Computed values

1. dicobalt nitride (Co2N) (Pnnm), dilute Si impurity: r2SCAN (remark: it replaces Co) E_sol at the solubility limit 3.07 eV, solute-induced volume change 5.1 Å³ per solute atom
2. zinc-blende Si0.5Ge0.5, gallium at the silicon position adjacent to an oxygen interstitial defect, an ordered alloy: HSE06 binding energy of the complex (p-type limit, EF = Ev, > 0 is attractive) -0.02 eV, binding energy of the complex (EF = Ev + Eg/2, > 0 is attractive) -0.02 eV, binding energy of the complex (n-type limit, EF = Ec, > 0 is attractive) -0.02 eV, binding energy of the complex (neutral pair from neutral constituents, > 0 is attractive) -0.02 eV
3. TlNdS2 (R-3m), nitrogen at the sulfur position, in the growth that favours it most: r2SCAN+rVV10 with HSE06 band edges defect formation enthalpy with the Fermi energy at midgap 1.87 eV
4. barium metaantimonate (BaSb2O6) (P-31m), cobalt at the antimony position: r2SCAN with HSE06 band edges (remark: further charges may be stable) luminescence band width at 300 K for capture of an electron by the defect with charge 0 0.58 eV